Computed values

Compound	Symmetry	Functional	Remark	Magnetic moment per atom [Bohr magnetons per atom]
Ni27 Si26 V1	Pm-3m, #221	r²SCAN	-	0.0
C7 Ga8 Hf1	R-3m, #166	HSE06	-	0.0
BiScO4	I41md	r2SCAN+rVV10	-	0.0
Ir1 Pd8 Se15	P1, #1	r2SCAN+rVV10	-	0.0
MgNiSi2	P21/m	r²SCAN	-	0.0
Ca2 O4 Pb1	Pbam, #55	r²SCAN	-	0.0
In1 S3 Si1	P-31m, #162	HSE06+D3	-	0.0
Nd5 Se4 Tl1	I4/m, #87	r2SCAN+rVV10	4f moments left out	0.0
CaBi4O9	Cmc21	r²SCAN	-	0.0
Ag2 Be1 Sn1 Te4	I-42m, #121	r2SCANh	-	0.0
FeB2O4	C2/c	r²SCAN	-	0.0
Li10 O9 Zn4	P42/nmc, #137	PBE0	-	0.0
Ti2NbSn	Fm-3m	r²SCAN	the magnetic order is undecided	0.0
Cr4 V11	P42/mnm, #136	r²SCAN	-	0.0
MgRh2Sb	Fm-3m	r2SCAN+rVV10	-	0.2
Al1 N16 Ti15	Im-3m, #229	r²SCAN	-	0.0
FeO	I4/mmm	r2SCAN+U	-	0.0
Cd2 La1 Pd1	Cmcm, #63	r²SCAN	-	0.0
Tb4ZnSe3	I4/mmm	r²SCAN	4f moments left out	0.0
Th31 Zr1	Pm-3m, #221	PBEsol	-	0.0
Al1 S4 Y5	I4/m, #87	r2SCAN+rVV10	-	0.0
Al2SiS	I-42d	r²SCAN	-	0.0
Cd1 Mg1 S1 Te1	P3m1, #156	HSE06	-	0.0
Ba2NiWO6	Fm-3m	r2SCAN+U+rVV10	-	0.0